Computed values

Crystal; System; Method; Remark; Effective formation energy (against the bulk, stoichiometric crystal at 300 °C) [eV]
adatom of silicon on the R3̄m-phase CaSi₂(112̄0) surface terminated by both Ca and Si atoms; top atoms shifted to the lowest form found in the cut's own cell; RPBE; "not checked against measurements; may depend on the cell's size; uses lower magnetic states in which it wasn't relaxed; this form of the face wouldn't be stable in equilibrium"; 0.01